Calculated properties

r²SCAN+rVV10 with HSE06 band edges predicts that PdSe2 (001) on rhombohedral BaTiO3 (11-20) has a valence offset (film less substrate) of 1.86 eV.
r²SCAN+rVV10 with HSE06 band edges predicts that Fm-3m SrF2(111) on P-3m1 MgO2H2(0001) has a valence offset (film less substrate) of -2.87 eV and a conduction offset (film less substrate) of -0.345 eV.
r²SCAN+rVV10 with HSE06 band edges predicts that BeO (10-10) on Cs2O (10-14), fit 3 has a valence offset (film less substrate) of -1.92 eV and a conduction offset (film less substrate) of 5.41 eV.
r²SCAN+rVV10 with HSE06 band edges predicts that Ca3GeO (001) on CdTe (110) has a valence offset (film less substrate) of 1.60 eV and a conduction offset (film less substrate) of 0.916 eV.